## rhombohedral Fe₇O₁₂ (R3, No. 146)
r2SCAN results
ΔHf: -1.5 eV per atom

## orthorhombic Ba₂Zn₅O₇ (Cmc2₁, No. 36)
r2SCAN results
ΔHf: -1.9 eV per atom

## gamma-MoC (P-6m2, No. 187)
r2SCAN results
ΔHf: -0.2 eV per atom
experimental value: formation enthalpy = -8.4 kJ/mol (simple hexagonal, 298 K)

## trigonal Cs₂Sc(HPO₃)₂Cl (P-3m1, No. 164)
r2SCAN results
ΔHf: -2.3 eV per atom

## tetragonal La₃AgIn₂Se₈ (I-42d, No. 122)
r²SCANh results
ΔHf: -1.6 eV per atom

## rhombohedral Cu₃GeTa₃O₁₁ (R-3c, No. 167)
r²SCAN+U results
ΔHf: -2.3 eV per atom

## cubic BiSb₃O₆ (P2₁3, No. 198)
HSE06 results
ΔHf: -1.1 eV per atom

## orthorhombic Ca₃Y₂C₁₀ (Immm, No. 71)
r2SCAN results
ΔHf: -0.2 eV per atom